Simulation summary

According to r2SCAN+U, V4O3F9 (space group P1) has an electron effective mass along the b axis of 3.0 m_e.

According to r2SCAN, SmDy3S6 (space group P21/m) has an electron effective mass along the b axis of 0.42 m_e, an electron effective mass in a direction tilted 3 degrees from the perpendicular to the ab plane of 0.93 m_e and an electron effective mass at 3° from the a axis of 1.8 m_e.

According to r2SCAN+U, BiFeO3 (space group C2/m) has an electron effective mass me* along the c direction of 3.0 m_e, an electron effective mass along the b axis of 9.4 m_e and a me* (⊥ bc) of 30 m_e.

At the r2SCAN level, K3IrO3 (space group P63/mmc) shows a me* (∥ ab) of 17 m_e and an electron effective mass me* along the c direction of 3.3 m_e.

According to r2SCAN+rVV10, CsCuTeBr6 (space group C2) has an electron effective mass at 7° from [10−1] of 2.6 m_e, an electron effective mass at 3° from [101] of 9.2 m_e and an electron effective mass along the b axis of 28 m_e.

According to r2SCAN+rVV10, Cs5TlBr6 (space group C2/m) has an electron effective mass at 5° from the a axis of 1.5 m_e, an electron effective mass along the b axis of 1.6 m_e and an electron effective mass in a direction tilted 5 degrees from the perpendicular to the ab plane of 4.6 m_e.

At the r2SCAN+rVV10 level, BaIn2Te4 (space group I422) shows a me* (∥ ab) of 0.27 m_e and an electron effective mass me* along the c direction of 0.24 m_e.

According to r2SCAN+U, Ba4YCo3O12 (space group Cm) has an electron effective mass along the b axis of 3.5 m_e and an electron mass parallel to the a-axis of 20 m_e.